DFT results

| formula | space group | system | functional | remark | result |
|---|---|---|---|---|---|
| bare InP(110) | - | reaction H2O(g) → OH* + H* (dissociative adsorption; OH goes to the In atom and H to the P atom) at two bonded surface atoms (bare In and bare P), 1.47 nm² supercell | r²SCAN+rVV10 | its k-points omit Γ, so the gap may be too wide | position of the slab's highest filled level on the vacuum scale prior to the reaction step -5.61 eV; vacuum-aligned lowest empty level of the slab before the surface reaction -3.66 eV |
| an extra Co atom in amorphous SiO2 of ordinary density, built by bond switching | - | charge +1, mean over cells | r²SCAN+rVV10 on r²SCAN geometries | not checked against measurements; the glass is a bond-switching model | barrier to diffuse 10 Å from its lowest-energy site 0.83 eV |
| monoclinic ZrO2 | No. 14 | Ca–N defect pair (Ca_Zr–N_O), charge +2, spin 1/2, on the O site with 3 Zr at a mean 2.09 Å, about C1 symmetry, nucleus: O with 1 N at 1.33 Å, 2 Zr at 2.22 to 2.49 Å and 1 Ca at 2.30 Å, 1.33 Å from the atom with the most spin | hybrid DFT (HSE06) | - | a_iso(¹⁷O) -19.0 MHz; anisotropic part b of the ¹⁷O hyperfine interaction (A∥ = a_iso + 2b) -32.8 MHz; ¹⁷O C_Q -11.8 MHz; quadrupole asymmetry parameter 0.42; site spin magnetisation (Voronoi-cell integration) 0.176 electrons; s-projected spin magnetization within the atom's PAW sphere 0.003 electrons |
| RhSi | No. 62 | substitutional K on the Si site (K_Si) | PBEsol on r²SCAN geometries | not checked against measurements | solution energy of K relative to bulk K and bulk Si 5.81 eV |
| association complex formed by TiHBr3 and BH3 in the gas phase before they exchange ligands to yield TiH2Br2 and BH2Br | - | 2S+1 = 1 | ωB97X-D3(BJ) | - | relative entropy at 298 K and 1 bar (vs. separated reactants) -159.4 J/(mol K); Ti–B bond length (additional bond between the reactants) 2.11 Å; Mayer bond order (MBO) of the additional Ti–B bond linking the reactants 0.73; Ti–H bond length (additional bond between the reactants) 1.93 Å; Mayer bond order (MBO) of the additional Ti–H bond linking the reactants 0.29; H–B bond length (additional bond between the reactants) 1.26 Å |
| amorphous InZnO_x (In/Zn = 1/2) | - | O atom (bonded to 4 Zn; to 1 In and 4 Zn without the defect; 2.63 Å from the defect) at an O vacancy holding one H (charge -1; as H on metal; the missing O was bonded to 3 Zn; nearest metals Zn at 1.7 Å, Zn at 1.7 Å, Zn at 2.8 Å, Zn at 3.1 Å and In at 3.1 Å) | DFT (r2SCAN) | such values missed their lab check; a learned potential made the glass; it may ionize in a larger cell; metals trap two of the electrons, and in HSE06 such forms are almost never as stable as charge +1; includes a lasting rearrangement of the glass; the sign means little, as η is near 1 | nuclear quadrupole coupling constant C_Q of ¹⁷O -2.09 MHz; η (EFG) 1 |
| Si vacancy near the interface of nitrided SiO2 on the polar faces of 4H-SiC | - | 0.6 Å into the 4H-SiC from interface 1, the Si face, (0001), of 4H-SiC against nitrided SiO2, at a site bonded to 3 C + 1 N | hybrid DFT (HSE06) | one site in one model; the defect moves or rebonds away from this site; this method missed its lab check | thermodynamic transition level ε(+2/+1) relative to the 4H-SiC valence band maximum 1.35 eV; +2/+1 ionization level below the CBM of 4H-SiC 1.79 eV; (+2/+1) charge transition level above the a-SiO2 VBM 3.90 eV; trap depth below the conduction band of amorphous SiO2, +2/+1 transition 3.57 eV; thermodynamic transition level ε(+1/0) relative to the 4H-SiC valence band maximum 1.83 eV; +1/0 ionization level below the CBM of 4H-SiC 1.31 eV |
| a-InGaZnO (In:Ga:Zn = 1:4:1) | - | O atom (neighbours Ga at 1.92 Å (which has 6 O), Ga at 2.04 Å (5 O), In at 2.12 Å (6 O), In at 2.28 Å (6 O)), sample 8, generated by quenching, no defect introduced, smeared by 1 eV, energy axis anchored to the peak position measured for ZnO | r²SCAN with a full core hole | not checked against measurements; a learned potential made the glass | σ_peak (O K-edge absorption, 1st of 3 peaks) 1.24 Mb; peak absorption cross section at the oxygen K edge (2nd peak out of 3) 0.93 Mb; O K-edge XAS peak height (absolute cross section, 3rd of 3 peaks) 1.05 Mb |